Calculated properties

Tl3GdBr6 (space group P2_1/c, #14) was studied in r²SCAN+rVV10, where its volume magnetization μ0M equals 0.23 T.

TlBiMn2O6 (space group R3) was studied in r²SCAN+U, where its volume magnetization μ0M equals 0.78 T.

Within DFT-r2SCAN, MgCr4S8 (space group R-3m, #166) is found to have a volume magnetization μ0M of 0.49 T and a spin polarisation at the Fermi level of 93 %.

Within r²SCAN+U, Na3Ni2PtO6 (space group C2/m, #12) is found to have a volume magnetization μ0M of 0.28 T and a spin polarisation at the Fermi level of 100 %.